hexagonal ScTe (scandium monotelluride) [#194], substitutional Ta on the Sc site, substitution level 1/16
functional: optB88-vdW
remark: doubtful: it includes the strain energy of another functional's geometry
ΔE$_{sub}$: 3.30 eV

monoclinic Ga$_{3}$Sc$_{5}$ [#12], substitutional Al on the Ga site (site 2 of 2), substitution level 1/12
functional: PET-OMat-S (machine-learned potential)
ΔE$_{sub}$: 0.55 eV

tetragonal Mo$_{3}$WNb$_{4}$ [#123], substitutional Cr on the Mo site (site 1 of 2), substitution level 1/12
functional: r²SCAN
ΔE$_{sub}$: 0.81 eV

tetragonal GdB$_{4}$ (gadolinium tetraboride) [#127], substitutional Ga on the B site (site 3 of 3), substitution level 1/32
functional: PET-OMat-S (machine-learned potential)
ΔE$_{sub}$: 2.91 eV

tetragonal RhTi$_{2}$ [#139], substitutional Mg on the Rh site, substitution level 1/9
functional: HSE
ΔE$_{sub}$: 3.17 eV

SrTiIr [P4/nmm], Mo substituting for Ti, 1 in 8
functional: optB86b-vdW
remark: doubtful: it includes the strain energy of another functional's geometry
ΔE$_{sub}$: 1.36 eV

trigonal LiIO$_{3}$ (lithium iodate) [#143], substitutional Cd on the Li site, substitution level 1/6
functional: GGA-PBEsol
ΔE$_{sub}$: 3.84 eV

beta-lutetium pyrosilicate, substitutional H on the O site (site 3 of 3), substitution level 1/28
functional: GGA-PBEsol
ΔE$_{sub}$: 6.60 eV